First-principles data

Q: What does HSE06 on r²SCAN geometries give for an O atom (bonded to 3 Ga; 2.79 Å from the defect) at interstitial H (charge +1; as a hydroxyl; nearest metals Ga at 2.5 Å, Ga at 2.5 Å, Ga at 2.8 Å, Ga at 2.9 Å and Ga at 3.2 Å) in Ga2O3 with an amorphous structure (remark: such values missed their lab check; a learned potential made the glass; includes a lasting rearrangement of the glass)?
A: The ¹⁷O quadrupole coupling constant (C_Q) is 5.07 MHz.

Task: estimate the r²SCAN result for an O atom (bonded to 3 In at 2.01 to 2.14 Å) (the lower in coupling of 2 such) in amorphous indium-gallium oxide (3:1 In:Ga) (sample 7, generated by quenching, no defect introduced) (remark: such values missed their lab check; a learned potential made the glass).
Answer: ¹⁷O quadrupole coupling constant (C_Q) 4.18 MHz and EFG tensor asymmetry 0.67

Q: What does LAK on r²SCAN geometries give for an O atom (bonded to 4 In; 3.43 Å from the defect) at interstitial H (charge -1; as a hydroxyl; nearest metals In at 2.6 Å, Zn at 2.8 Å, In at 2.8 Å, In at 2.9 Å and In at 3.0 Å) in non-crystalline In–Ga–Zn oxide with [In]:[Ga]:[Zn] = 3:1:1 (remark: such values missed their lab check; a learned potential made the glass; it may ionize in a larger cell; metals trap two of the electrons, and in HSE06 such forms are almost never as stable as charge +1; includes a lasting rearrangement of the glass; the sign means little, as η is near 1)?
A: The ¹⁷O quadrupole coupling constant (C_Q) is 1.90 MHz.

Task: estimate the r²SCAN result for an O atom (bonded to 1 In, 1 Ga and 2 Zn; 2.52 Å from the defect) at interstitial H (charge -1; as a hydroxyl; nearest metals In at 2.3 Å, In at 2.5 Å, Zn at 2.5 Å, Zn at 2.6 Å and Zn at 2.7 Å) in non-crystalline In–Ga–Zn oxide with [In]:[Ga]:[Zn] = 2:1:3 (remark: such values missed their lab check; a learned potential made the glass; metals trap two of the electrons, and in HSE06 such forms are almost never as stable as charge +1).
Answer: ¹⁷O quadrupole coupling constant (C_Q) 2.33 MHz and EFG tensor asymmetry 0.86

Q: What does HSE06 on r²SCAN geometries give for an O atom (bonded to 1 In and 3 Zn; 2.82 Å from the defect) at an O vacancy holding one H (charge +1; as H on metal; the missing O was bonded to 2 In and 1 Zn; nearest metals Zn at 1.8 Å, In at 2.0 Å, In at 2.3 Å, In at 3.2 Å and Zn at 3.5 Å) in amorphous indium-zinc oxide (1:2 In:Zn) (remark: such values missed their lab check; a learned potential made the glass)?
A: The ¹⁷O quadrupole coupling constant (C_Q) is -1.22 MHz.

Q: What does r²SCAN give for an O atom (bonded to 1 In and 2 Ga; 2.90 Å from the defect) at an O vacancy holding two H (charge 0; as one H on metal and a hydroxyl; the missing O was bonded to 3 In; nearest metals In at 2.0 Å, In at 2.2 Å, In at 2.3 Å, Zn at 3.0 Å and In at 3.2 Å) in amorphous InGaZnO4 (remark: such values missed their lab check; a learned potential made the glass; includes a lasting rearrangement of the glass)?
A: The ¹⁷O quadrupole coupling constant (C_Q) is 5.34 MHz and the EFG tensor asymmetry is 0.12.

Q: What does HSE06 on r²SCAN geometries give for an O atom (bonded to 1 In and 2 Ga; 3.78 Å from the defect) at an O vacancy (charge +2; the missing O was bonded to 1 In, 2 Ga and 1 Zn; nearest metals In at 2.1 Å, Zn at 2.3 Å, Ga at 2.4 Å, Ga at 2.4 Å and In at 2.8 Å) in amorphous In-Ga-Zn oxide (In:Ga:Zn = 1:3:2) (remark: such values missed their lab check; a learned potential made the glass)?
A: The ¹⁷O quadrupole coupling constant (C_Q) is 3.58 MHz.

Task: estimate the r²SCAN result for an O atom (bonded to 3 Ga; 3.41 Å from the defect) at an O vacancy holding one H (charge -1; as H on metal; the missing O was bonded to 3 Ga; nearest metals Ga at 1.7 Å, Ga at 1.7 Å, Ga at 1.7 Å, Ga at 3.5 Å and Ga at 3.7 Å) in non-crystalline In–Ga–Zn oxide with [In]:[Ga]:[Zn] = 1:4:1 (remark: such values missed their lab check; a learned potential made the glass; metals trap two of the electrons, and in HSE06 such forms are almost never as stable as charge +1).
Answer: ¹⁷O quadrupole coupling constant (C_Q) -4.29 MHz and EFG tensor asymmetry 0.56

Q: What does HSE06 on r²SCAN geometries give for an O atom (bonded to 3 In and 1 Ga; to 2 In and 1 Ga without the defect; 3.79 Å from the defect) at an O vacancy (charge 0; the missing O was bonded to 3 In and 1 Ga; nearest metals In at 1.6 Å, In at 2.0 Å, Ga at 2.4 Å, In at 2.4 Å and In at 3.7 Å) in amorphous In-Ga oxide (In:Ga = 1:1) (remark: such values missed their lab check; a learned potential made the glass)?
A: The ¹⁷O quadrupole coupling constant (C_Q) is -2.85 MHz.

Q: What does r²SCAN give for an O atom (bonded to 2 In and 1 Zn; 1.77 Å from the defect) at interstitial H (charge +1; as a hydroxyl; nearest metals Zn at 2.3 Å, In at 2.4 Å, In at 2.4 Å, In at 2.6 Å and In at 3.7 Å) in amorphous In-Zn oxide (In:Zn = 5:1) (remark: such values missed their lab check; a learned potential made the glass)?
A: The ¹⁷O quadrupole coupling constant (C_Q) is 4.12 MHz and the EFG tensor asymmetry is 0.18.

Q: What does LAK on r²SCAN geometries give for an O atom (bonded to 2 Ga and 2 Zn; to 2 Ga and 1 Zn without the defect; 3.68 Å from the defect) at interstitial H (charge -1; as a hydroxyl; nearest metals Zn at 2.3 Å, Zn at 2.4 Å, Ga at 2.6 Å, Zn at 2.9 Å and Ga at 2.9 Å) in amorphous gallium-zinc oxide (1:1 Ga:Zn) (remark: such values missed their lab check; a learned potential made the glass; metals trap two of the electrons; includes a lasting rearrangement of the glass; the sign means little, as η is near 1)?
A: The ¹⁷O quadrupole coupling constant (C_Q) is 3.45 MHz.

Q: What does HSE06 on r²SCAN geometries give for an O atom (of a hydroxyl; neighbours Ga at 1.90 Å (which has 5 O), In at 2.09 Å (6 O); H at 0.983 Å; 0.98 Å from the defect) at interstitial H (charge +1; as a hydroxyl; nearest metals Ga at 2.5 Å, Ga at 2.6 Å, Ga at 2.6 Å, Zn at 2.7 Å and In at 2.8 Å) in non-crystalline In–Ga–Zn oxide with [In]:[Ga]:[Zn] = 2:3:1 (remark: such values missed their lab check; a learned potential made the glass)?
A: The ¹⁷O quadrupole coupling constant (C_Q) is 6.78 MHz and the EFG tensor asymmetry is 0.61.

Q: What does LAK on r²SCAN geometries give for an O atom (bonded to 3 In and 1 Ga; 3.77 Å from the defect) at interstitial H (charge -1; as a hydroxyl; nearest metals Ga at 2.3 Å, Ga at 2.5 Å, Ga at 2.6 Å, Zn at 2.6 Å and In at 2.6 Å) in non-crystalline In–Ga–Zn oxide with [In]:[Ga]:[Zn] = 2:1:2 (remark: such values missed their lab check; a learned potential made the glass; metals trap two of the electrons, and in HSE06 such forms are almost never as stable as charge +1; includes a lasting rearrangement of the glass)?
A: The ¹⁷O quadrupole coupling constant (C_Q) is 2.53 MHz.

Task: estimate the HSE06 on r²SCAN geometries result for an O atom (bonded to 3 Ga; 2.98 Å from the defect) at an O vacancy (charge +2; the missing O was bonded to 3 Ga; nearest metals Ga at 2.0 Å, Ga at 2.5 Å, Ga at 3.1 Å, Ga at 3.5 Å and Ga at 3.5 Å) in amorphous gallium-zinc oxide (2:1 Ga:Zn) (remark: such values missed their lab check; a learned potential made the glass).
Answer: ¹⁷O quadrupole coupling constant (C_Q) 7.22 MHz

Task: estimate the LAK on r²SCAN geometries result for an O atom (bonded to 1 Ga and 2 Zn; 3.04 Å from the defect) at an O vacancy (charge 0; the missing O was bonded to 2 Ga and 2 Zn; nearest metals Ga at 1.5 Å, Zn at 1.5 Å, Ga at 1.9 Å, Zn at 2.9 Å and Ga at 3.5 Å) in amorphous gallium-zinc oxide (1:2 Ga:Zn) (remark: such values missed their lab check; a learned potential made the glass).
Answer: ¹⁷O quadrupole coupling constant (C_Q) 3.00 MHz

Task: estimate the r²SCAN result for an O atom (bonded to 2 In and 1 Ga; 2.81 Å from the defect) at an O vacancy holding one H (charge -1; as H on metal; the missing O was bonded to 3 Ga; nearest metals Ga at 2.0 Å, Ga at 2.2 Å, Ga at 2.2 Å, Ga at 3.4 Å and In at 3.5 Å) in amorphous In-Ga oxide (In:Ga = 1:5) (remark: such values missed their lab check; a learned potential made the glass; it may ionize in a larger cell; metals trap two of the electrons, and in HSE06 such forms are almost never as stable as charge +1).
Answer: ¹⁷O quadrupole coupling constant (C_Q) 5.33 MHz and EFG tensor asymmetry 0.68

Task: estimate the HSE06 on r²SCAN geometries result for an O atom (bonded to 1 In and 2 Ga; 3.70 Å from the defect) at interstitial H (charge -1; as a hydroxyl; nearest metals Ga at 2.4 Å, In at 2.8 Å, Zn at 2.9 Å, Zn at 3.0 Å and Ga at 3.6 Å) in non-crystalline In–Ga–Zn oxide with [In]:[Ga]:[Zn] = 3:2:1 (remark: such values missed their lab check; a learned potential made the glass; it may ionize in a larger cell; metals trap two of the electrons, and in HSE06 such forms are almost never as stable as charge +1; includes a lasting rearrangement of the glass).
Answer: ¹⁷O quadrupole coupling constant (C_Q) 6.59 MHz

Q: What does HSE06 on r²SCAN geometries give for an O atom (bonded to 4 In; 3.70 Å from the defect) at an O vacancy (charge +2; the missing O was bonded to 2 In and 1 Zn; nearest metals In at 2.3 Å, Zn at 2.4 Å, In at 2.6 Å, Zn at 2.9 Å and In at 3.1 Å) in non-crystalline In–Ga–Zn oxide with [In]:[Ga]:[Zn] = 4:1:1 (remark: such values missed their lab check; a learned potential made the glass)?
A: The ¹⁷O quadrupole coupling constant (C_Q) is -1.46 MHz.

Task: estimate the r²SCAN result for an O atom (bonded to 4 In; 3.97 Å from the defect) at interstitial H (charge +1; as a hydroxyl; nearest metals Ga at 2.5 Å, In at 2.7 Å, In at 2.8 Å, Ga at 3.1 Å and In at 3.1 Å) in amorphous indium-gallium oxide (2:1 In:Ga) (remark: such values missed their lab check; a learned potential made the glass; includes a lasting rearrangement of the glass).
Answer: ¹⁷O quadrupole coupling constant (C_Q) -3.64 MHz and EFG tensor asymmetry 0.65